[ωB97X-D3(BJ)] gaseous NF2⁺, singlet, cation of: nitrogen difluoride: N Hirshfeld charge = 0.47 e, per-atom F Hirshfeld charge = 0.26 e
[ωB97X-D3(BJ)] gaseous FNO2⁺, doublet, in loosely held pieces, cation of: nitryl fluoride: N Hirshfeld charge = 0.51 e, per-atom O Hirshfeld charge = 0.22 e, F Hirshfeld charge = 0.04 e, Hirshfeld spin density on N = 0.00, Hirshfeld atomic spin population of each O = 0.00, Hirshfeld spin density on F = 1.00